First-principles data

With DFT (PBEsol), we obtain for the (110) surface of Hf2C in Fd-3m (8.1 Å film) a surface energy γ of 3.10 J/m².

With DFT (PBEsol), we obtain for a (110)-oriented surface of Co₃Ga₂ in P4/mmm (slab thickness = 5.9 Å) a surface energy γ of 1.89 J/m².

Calculations on a (100)-oriented surface of Y₄Ru₃Ni in I4/mmm (slab thickness = 4.7 Å) with PET-OMat-S (machine-learned potential) yield a surface energy γ of 1.18 J/m².

With HSE06 hybrid DFT, we obtain for a (100)-oriented surface of Sr₂ScO₃Cl in P4/nmm (slab thickness = 6.1 Å) a surface energy γ of 0.84 J/m².

With PET-MAD-S 1.6 (machine-learned potential), we obtain for a (100)-oriented surface of V₉Mo in C2/m (slab thickness = 12.2 Å) a surface energy γ of 3.01 J/m².

With DFT-LDA, we obtain for the (100) surface of TaSiP in P4/nmm (10.2 Å film) (remark: doubtful: it includes the strain energy of another functional's geometry) a surface energy γ of 2.28 J/m².

With SevenNet-0 (machine-learned potential), we obtain for a (112̄0)-oriented surface of HfTaGaC in P3̄m1 (slab thickness = 7.9 Å) a surface energy γ of 2.02 J/m².

With DFT-LDA, we obtain for a (001)-oriented surface of yttrium disulfide in P2₁/c (slab thickness = 11.6 Å) (remark: doubtful: it includes the strain energy of another functional's geometry) a surface energy γ of 1.10 J/m².